Calculations on a neutral oxygen vacancy (site 1 of 3) in BaSrAl4O8 in Imm2 (28-atom supercell) with RS-DDH yield a calculated largest energy gap near the Fermi level of 5.623 eV and a calculated HOMO-LUMO energy gap ΔEHL of 5.623 eV.